First-principles data

magnesium orthosilicate (space group P3̄m1, no. 164), Bi_{Si}, site fraction 1/6
functional: DFT (PBEsol)
substitution energy: 7.7 eV